Calculated properties

Co₃Ge₂ (P6̄m2, #187) was studied in DFT (PBEsol), where its density of states within about 0.2 eV of the Fermi energy equals 0.939 states/eV per atom, its electron spin polarization in an energy window around E_F equals -30.95 % and its max. atomic spin moment m_s equals 0.780 μ_B. Within DFT (r2SCAN), V substituting for Ta (site 3 of 3) in TaNbO5 (P1) (1 in 6) is found to have a lattice parameter along the a axis of 6.902 angstrom, a unit cell dimension b of 7.154 angstrom, a unit cell dimension c of 7.228 angstrom, an average of the 5 shortest interatomic distances from the doping site of 1.822 angstrom and a ΔV_atom/V_atom of -2.277 %. Ni substituting for Cr in W2MoCrN4 (P-3m1) (1 in 4) was studied in DFT-LDA, where its density of states within about 0.4 eV of the Fermi energy equals 0.481 states/eV per atom, its electron spin polarization in an energy window around E_F equals 2.02 %, its total spin magnetic moment of the cell equals 3.313 μ_B and its max. atomic spin moment m_s equals 0.778 μ_B. A sheet of bulk Janus 3R-MoSSe (1L nanosheet) was studied in SevenNet-0+D3(BJ) (machine-learned potential), where its formation enthalpy equals -0.8 eV per atom.